Computed values

When Zn in an interstitial position in rhombohedral BaO₃Ti is calculated with r2SCAN with HSE06 band edges (remark: a lower state may be missing; a further charge may be stable), the upper limit of the stable charge-state range is 2 e and the minimum stable charge q_min is 0.00 e.

When a Ca atom occupying a Ga lattice site in monoclinic Ga₂O₃ (4i site, CN = 6 (O), mean d = 2.00 Å) is calculated with r2SCAN with HSE06 band edges (remark: this method missed its lab check), the upper limit of the stable charge-state range is 1 e.